monoclinic HfO2 (space group P21/c), Mg on Hf's site next to Y on Hf's site, in its lowest form at each charge by DFT-HSE06 (remark: the pair may not be bound; not checked against measurements) => change in defect formation energy at -1.5% volumetric strain under hydrostatic deformation, charge state -3, Fermi level at the VBM 212 meV, change in defect formation energy at +1.5% volumetric strain under hydrostatic deformation, charge state -3, Fermi level at the VBM -176 meV, change in defect formation energy at -2% biaxial strain in the (001) plane for charge state -3, with the Fermi level at the VBM 531 meV, change in defect formation energy at +2% biaxial strain in the (001) plane for charge state -3, with the Fermi level at the VBM -443 meV, formation energy relative to the unstrained crystal at -1% strain under [100] uniaxial stress, charge -3, Fermi energy at the valence band edge 174 meV, formation energy relative to the unstrained crystal at +1% strain under [100] uniaxial stress, charge -3, Fermi energy at the valence band edge -175 meV